{"formula": "GeMnZr", "sg": "P-62m", "case": "using the TaMnGe cell parameters", "xc": "DFT-PBEsol", "net spin moment [Bohr magnetons per atom]": 0.29}
{"formula": "D03 Fe3Si", "case": "uniaxial [001] strain of +2.4%, laterally clamped", "xc": "LDA (VWN)", "net spin moment [Bohr magnetons per atom]": 1.15, "experiment": "unstrained Fe3Si (D0_3, Fm-3m): saturation moment per atom = 1.27 μB (6.5 K, bulk, prepared at 800 C)"}
{"formula": "FePd4V", "sg": "Cmmm", "case": "using the NbFePd4 cell parameters", "xc": "DFT-PBEsol", "remark": "doubtful", "net spin moment [Bohr magnetons per atom]": 0.00}
{"formula": "Co4Ni3Pd", "sg": "P-6m2", "xc": "PBEsol+SOC", "net spin moment [Bohr magnetons per atom]": 1.12}